BNbO4 (F-43m) by r2SCAN+D3(BJ)-ATM -> energy of formation -2.62 eV per atom
Zr₂As (I4/mmm) by MS-B86bl -> energy of formation -0.96 eV per atom
TiCo₂P₂ (P3̄m1) by PBEsol -> energy of formation -0.93 eV per atom
SrMg₄AsP₇ (P1) by PBEsol -> energy of formation -0.51 eV per atom